First-principles data

Formula, Space group, Case, Method, Remark, Result
cubic Ni₃Se₄, Fd3̄m, -, optB86b-vdW, doubtful: it includes the strain energy of another functional's geometry, formation enthalpy -0.32 eV atom⁻¹
VAlO3, P63/mmc, -, DFT (PBEsol), -, average volume per atom 9.6 A^3/atom
InB4N5, I-4, -, DFT (r2SCAN), -, lowest Γ-point phonon frequency excluding acoustic modes (imaginary reported as negative) 271.7 cm-1
rhombohedral Sc₂Y₂GaN₅, R3̄m, on the lattice of Sc2In2GaN5, DFT (r2SCAN), -, polycrystalline shear modulus in the Voigt-Reuss-Hill approximation 137.1 GPa; VRH Young's modulus 348.1 GPa; stiffness matrix element C11 428.5 GPa; stiffness matrix element C12 172.6 GPa; stiffness matrix element C13 150.6 GPa